Simulation summary

## Cl-covered monoclinic HfO2(-111) with 2.3 terminal (on-top) and 6.9 bridging Cl per nm², one impact of a neutral 50 eV Ar atom, incident along the normal, aimed at a point 0.1 Å from the highest Hf atom, on a line that passes 0.10 Å from Hf at the top and 1.27 Å from O 1.5 Å below the top, slab at 0 K, depths below the host's highest atom, negative above it
r²SCAN molecular dynamics results
remark: one trajectory, not a mean
total kinetic energy of the slab atoms after 26 fs: 8.94 eV
total kinetic energy of the slab atoms after 33.8 fs: 25.82 eV
total kinetic energy of the slab atoms after 40.7 fs: 24.54 eV
total kinetic energy of the slab atoms after 47.4 fs: 22.21 eV
total kinetic energy of the slab atoms after 60.6 fs: 20.11 eV
total kinetic energy of the slab atoms after 67.1 fs: 17.03 eV

## freestanding monolayer h-BN, one impact of a neutral 25 eV Ar atom, normally incident, impact parameters 0.08 Å (N, at the top) and 1.38 Å (B, at the top), 0 K, depth zero at the highest host atom, positive inward, negative outward
r²SCAN molecular dynamics results
remark: one trajectory, not a mean
total kinetic energy of the slab atoms after 1.2 fs: 0.00 eV
total kinetic energy of the slab atoms after 7.1 fs: 0.00 eV
total kinetic energy of the slab atoms after 13 fs: 0.12 eV
total kinetic energy of the slab atoms after 20.6 fs: 4.80 eV
total kinetic energy of the slab atoms after 42.1 fs: 7.66 eV
total kinetic energy of the slab atoms after 82.1 fs: 10.38 eV